{"formula": "CH3CHOH adsorbed on Ru(0001) precovered with 4.9 C2H5 per nm²", "case": "1.02 nm² cell", "xc": "RPBE//rev-vdW-DF2", "remark": "the same calculation in rev-vdW-DF2 missed its lab check on clean surfaces; the layer has a lower arrangement that the search missed; the search may have missed a lower arrangement of the layer", "energy of formation from CH₄(g), H₂O(g) and H₂(g) [eV]": 3.61, "ΔE_ads relative to the clean surface (positive = weaker adsorption) [eV]": 1.14}
{"formula": "CH₂C adsorbed on N-precovered Ir(111) with 3.9 N atoms per nm²", "case": "slab cell with a surface area of 1.03 nm²", "xc": "rev-vdW-DF2", "remark": "this method missed its lab check on clean surfaces", "formation energy w.r.t. CH₄(g) + H₂(g) [eV]": 1.77, "ΔE_ads relative to the clean surface (positive = weaker adsorption) [eV]": 0.42}